Calculated properties

Mg8Ru3RhIr2Au2 [Pm] was studied in mBEEF (remark: doubtful: it includes the strain energy of another functional's geometry), where its mixing energy relative to Mg4Rh2IrAu and Mg4Ru2IrAu in the R-3m structure equals -1.188 meV/atom.